Calculated properties

* amorphous InGaZnO4 generated with a cooling rate of 270 K/ps, Zn atom (neighbours O at 1.89, 2.06, 2.17 and 2.19 Å; nearest metal Zn at 2.96 Å; 4.45 Å from the defect) at an O vacancy (charge +1; the missing O was bonded to 3 In and 1 Ga; nearest metals In at 1.5 Å, In at 2.1 Å, In at 2.4 Å, Ga at 2.8 Å and In at 3.6 Å): HSE06 on r2SCAN geometries (remark: a learned potential made the glass; this form is never the stable one in HSE06) s-orbital spin population in the atom's PAW sphere 0.004 electrons, np↑ − np↓ within the atomic PAW sphere 0.002 electrons, d spin density integrated over the atom's PAW sphere 0.001 electrons
* OH-terminated amorphous SiO2 (4.1 OH nm⁻²), band of the antisymmetric C-H stretch of CH3 bonded to C (2 modes per cell) at the reacting site after the step O-H* + Si(nPr)(OMe)3 → O-Si(nPr)(OMe)2* + MeOH, lateral cell size 1.5 nm²: r2SCAN+rVV10 (remark: such values missed their lab check in r2SCAN+rVV10; one small patch, and a learned potential made the glass; the product may have lower forms) lowest harmonic normal-mode frequency within the band 3090 cm⁻¹, maximum harmonic wavenumber among the band's modes 3095 cm⁻¹